Simulation summary

[r²SCAN+rVV10 with HSE06 band edges] hexagonal Ta4AlC3(0001) on a rhombohedral Al2O3(0001) substrate (remark: this method failed a lab check: a barrier's change between two metals on one substrate): n-SBH = 4.18 eV, p-SBH = 4.01 eV
[r²SCAN+rVV10] trigonal BaMg2Bi2(0001) with a cubic Si(111) overlayer: interfacial work of separation = 1.34 J m⁻², minimum distance across the interface d_min = 2.51 Å, interfacial dipole energy = 1.47 eV
[r²SCAN+rVV10 with HSE06 band edges] Im-3m W(110) on I4mm Pb2ZrTiO6(110) [perovskite (100)] (remark: this method failed a lab check: a barrier's change between two metals on one substrate): p-SBH = 3.02 eV
[r²SCAN+rVV10] orthorhombic ZrO2(100) with a cubic KCl(100) overlayer: interfacial work of separation = 0.384 J m⁻², minimum distance across the interface d_min = 2.68 Å, interfacial dipole energy = -1.48 eV
[r²SCAN+rVV10] rhombohedral LiCoO2(10-14) with a cubic LiF(100) overlayer: interfacial work of separation = 1.58 J m⁻², minimum distance across the interface d_min = 1.96 Å, interfacial dipole energy = -0.870 eV
[r²SCAN+rVV10 with HSE06 band edges] cubic MgO(100)/orthorhombic Rh2S3(100) stack: barrier height for holes going from MgO to Rh2S3 = -1.87 eV, barrier height for electrons going from Rh2S3 to MgO = 3.68 eV
[r2SCAN] 2H-strontium nickelate: average volume per atom = 11.9 A^3/atom
[r²SCAN+rVV10] Fm-3m Pd(111) on I4/mcm Mo5Ge3(110): interfacial work of separation = 4.35 J m⁻², minimum distance across the interface d_min = 2.52 Å, contact potential V_c = 0.724 eV
[r2SCAN] Hf3Si [P42/n]: ΔH_f = -0.55 eV/atom
[r²SCAN+rVV10] tetragonal TiAlN2(001) [rock salt (100)] with a cubic Cs(100) overlayer: interfacial work of separation = 0.278 J m⁻², minimum distance across the interface d_min = 3.53 Å, contact potential V_c = 0.387 eV
[r²SCAN+rVV10] Y(0001)/CaF2(111) (fluorite structure) (remark: this method failed a lab check: a work of adhesion's change between two substrates): interfacial work of separation = 0.740 J m⁻², work of adhesion (limited to the metal's work of cohesion) = 0.743 J m⁻², wetting angle = 113 deg
[r²SCAN+rVV10] tetragonal Na4OI2(001) with a cubic KF(100) overlayer: interfacial work of separation = 0.170 J m⁻², minimum distance across the interface d_min = 2.39 Å, interfacial dipole energy = -1.37 eV
[r²SCAN+rVV10] cubic DyH2(111) with a cubic NdMg2(111) overlayer: interfacial work of separation = 1.60 J m⁻², minimum distance across the interface d_min = 2.16 Å, contact potential V_c = 0.381 eV
[r2SCAN] Be2Ga5Si2BAs10 [I-4]: average volume per atom = 20.1 A^3/atom
[r2SCAN] Ta8CoSi3 [P4/mcc]: crystallographic density D_x = 13.86 g/cm^3, signed distance to the hull of all other phases (positive above) = 21 meV per atom, crystal binding energy relative to isolated atoms = 7.38 eV/atom, DOS at the Fermi level = 0.50 per eV per atom
[r²SCAN+rVV10 with HSE06 band edges] orthorhombic CaSO4(010)/monoclinic ScTaO4(010) stack, fit 2: barrier height for holes going from CaSO4 to ScTaO4 = -0.992 eV, barrier height for electrons going from ScTaO4 to CaSO4 = 1.43 eV
[r²SCAN+rVV10] Fm-3m Cu(100) on Pnma PtGe(001): interfacial work of separation = 2.57 J m⁻², minimum distance across the interface d_min = 2.27 Å, contact potential V_c = -0.146 eV
[r2SCAN] Y deposited on ZnS(110): energy per unit interface area = -4.98 J m⁻²
[r2SCAN] Nb deposited on InGaAs2(001): energy per unit interface area = 0.122 J m⁻²
[r2SCAN] Th6In2O [Fm-3m]: calculated band gap = 0.00 eV
[r²SCAN+rVV10] rhombohedral SnSb2Te4(0001) with a trigonal SnSe2(0001) overlayer: interfacial work of separation = 0.244 J m⁻², minimum distance across the interface d_min = 3.61 Å, interfacial dipole energy = 0.451 eV
[HSE06] In3ClF2 [P2_1/m]: calculated band gap = 0.25 eV
[r²SCAN+rVV10] InGaTeO6 [P4_2nm]: average volume per atom = 11.2 A^3/atom
[r²SCAN+rVV10 with HSE06 band edges] P63/mmc BN(0001) on R-3m Sr2NBr(0001), fit 2: barrier height for holes going from BN to Sr2NBr = -1.26 eV, barrier height for electrons going from Sr2NBr to BN = 1.38 eV
[r²SCAN+rVV10] tetragonal YSi2(001) with a cubic NbC(100) overlayer: interfacial work of separation = 1.51 J m⁻², minimum distance across the interface d_min = 1.85 Å, contact potential V_c = -0.904 eV
[a dielectric-dependent hybrid + spin-orbit coupling] interface of β-Ga1.75Al0.25O3 with β-AlGa0.5In0.5O3 on β-Ga2O3(010) (remark: this method failed a lab check: barrier for holes): barrier height for holes going from β-Ga1.75Al0.25O3 to β-AlGa0.5In0.5O3 = 0.0902 eV
[r2SCAN] Mg2Ti2Cu2O [I4/mmm]: crystallographic density D_x = 4.37 g/cm^3, crystal binding energy relative to isolated atoms = 4.02 eV/atom, DOS at the Fermi level = 0.67 per eV per atom
[r²SCAN+rVV10 with HSE06 band edges] cubic MgAl2O4(100)/cubic MgO(100) stack: barrier height for holes going from MgAl2O4 to MgO = -1.60 eV, barrier height for electrons going from MgO to MgAl2O4 = -1.02 eV
[r²SCAN+rVV10] rhombohedral NaTmS2(10-14) with a tetragonal Gd2BiO2(001) overlayer (remark: this method failed a lab check: work of separation): interfacial work of separation = 1.17 J m⁻²
[r2SCAN] α-Zr5Si4: bulk modulus K = 140 GPa
[r2SCAN] interface between gold and iridium: specific interface energy σ_int = 1.03 J m⁻², W_sep = 2.36 J m⁻²
[r²SCAN+rVV10 with HSE06 band edges] cubic ZnTe(110)/cubic GeTe(100) stack, fit 3: barrier height for holes going from ZnTe to GeTe = -0.753 eV, barrier height for electrons going from GeTe to ZnTe = 0.999 eV